Computed values

1. WMoCSi in P3m1: PET-MAD-S 1.6 (machine-learned potential) enthalpy of formation -0.1 eV/atom
2. Sn2SiO4 in Fd-3m: RPBE enthalpy of formation -1.4 eV/atom
3. tantalum indium nitride (TaInN2) in P3m1: DFT-LDA (remark: doubtful: it includes the strain energy of another functional's geometry) enthalpy of formation -0.6 eV/atom
4. rubidium mercury oxide (Rb2HgO2) in I4/mmm: GGA-PBEsol enthalpy of formation -1.1 eV/atom
5. Hg4Te3S in P-43m: DFT-LDA enthalpy of formation -0.2 eV/atom
6. VSc in Pm-3m: GGA-PBE (remark: not the ground state) enthalpy of formation 0.3 eV/atom
7. HfAl2 in P6/mmm: GGA-PBEsol enthalpy of formation -0.3 eV/atom
8. magnesium beryllium selenide (MgBeSe2) in P3m1: MS2 enthalpy of formation -1.0 eV/atom